First-principles data

Nb10Si7 [P-31m]
functional: r2SCAN+SOC
volume per atom: 16 Å³ per atom